With HSE06 on r2SCAN geometries, we obtain for a Ga atom (neighbours O at 1.94, 1.95, 2.00 and 2.00 Å; H at 1.69 Å; nearest metal Zn at 2.91 Å; 1.69 Å from the defect) at an O vacancy holding two H (charge +2; as one H on metal and a hydroxyl; the missing O was bonded to 2 Ga and 1 Zn; nearest metals Ga at 1.9 Å, Ga at 1.9 Å, Zn at 2.6 Å, In at 3.6 Å and Ga at 3.8 Å) in low-density a-InGaZnO$_4$ model with ρ = 5.24 g·cm⁻³ (remark: such values missed their lab check; a learned potential made the glass) a C_Q (e²qQ/h) of ⁷¹Ga of -10.6 MHz and an electric-field-gradient (EFG) asymmetry η of 0.73.